Computed values

1. Sc2TiSnO7 (space group Cm): MACE-MPA-0 (machine-learned potential) softest optical mode frequency at q = 0 (negative if unstable) 86.47 cm⁻¹
2. ordered Ge0.3Si0.7 (space group Imm2, no. 44), uniaxial strain ∥ [010]: -0.5%: SevenNet-l3i5 (machine-learned potential) softest optical mode frequency at q = 0 (negative if unstable) 74.28 cm⁻¹
3. BaCaZnAg (space group Amm2, no. 38): PET-OMAD-S (machine-learned potential) softest optical mode frequency at q = 0 (negative if unstable) 75.88 cm⁻¹
4. ordered Mg0.2Cd0.8S (space group R3m, no. 160), ε_biax = -1.2% in the (11-20) plane: PET-MAD-S 1.6 (machine-learned potential) softest optical mode frequency at q = 0 (negative if unstable) 27.90 cm⁻¹